Computed values

With PET-OMAD-S (machine-learned potential), we obtain for Ta7Au6 (R-3m) an elastic tensor component C44 of 28.64 GPa, a νH of 0.413, a polycrystalline P-wave velocity of 3.853 km s⁻¹, a polycrystalline transverse sound velocity of 1.486 km s⁻¹ and a Debye characteristic temperature from elastic data of 193.6 K.
Calculations on CdSnZn₂O₄ (Imm2) (lattice fixed to that of MgSnZn₂O₄) with rev-vdW-DF2 yield a mean NN distance of 2.055 angstrom and a mean distance between the cadmium site and the 4 closest atoms of 2.244 angstrom.
With MACE-MPA-0 (machine-learned potential), we obtain for Sc₈Ge₄N (R3̄m) (under 5 GPa) a V/N of 19 Å³ per atom.
With GGA-PBEsol, we obtain for TiFe₃In₂ (P4/mmm) a mass density of 8.560 g/cm3, a mean NN distance of 2.621 angstrom and a mean distance between the indium site and the 8 closest atoms of 2.728 angstrom.